First-principles data

Task: estimate the hybrid DFT (HSE06) result for a substitutional calcium impurity at the aluminum site in w-AlN (charge 0, spin 1/2, about Cs symmetry, nucleus: Al with 4 N at 1.86 to 1.94 Å, 1.94 Å from the atom with the most spin).
Answer: ²⁷Al C_Q 9.21 MHz, quadrupolar asymmetry parameter η_Q 0.23, Voronoi atomic spin population ρ -0.001 electrons, N_s↑ − N_s↓ in the atom's PAW sphere -0.002 electrons, site-projected net spin of p character (PAW sphere) -0.005 electrons and d-orbital spin population in the atom's PAW sphere 0.003 electrons

Task: estimate the DD-PBE0 on HSE06 geometries result for a substitutional hafnium impurity at the aluminum site paired with a substitutional silicon impurity at the aluminum site in θ-Al2O3 in No. 12 (charge +1, spin 1/2, on the Al site with 4 O at a mean 1.77 Å and the Al site with 6 O at a mean 1.93 Å, about Cs symmetry, nucleus: Al with 4 O at 1.76 to 1.79 Å, 2.99 Å from the atom with the most spin, mean of 2 alike) (remark: this charge is never the stable one).
Answer: ²⁷Al C_Q -4.86 MHz and Voronoi atomic spin population ρ 0.086 electrons